Computed values

[PET-OMAD-S (machine-learned potential)] C1 Si1 Ti1 V1 [P-3m1]: Voigt–Reuss–Hill shear modulus = 125.3 GPa, E_VRH = 305.6 GPa, second-order elastic constant C11 = 307.9 GPa, second-order elastic constant C12 = 102.1 GPa, second-order elastic constant C13 = 120.4 GPa, second-order elastic constant C33 = 335.9 GPa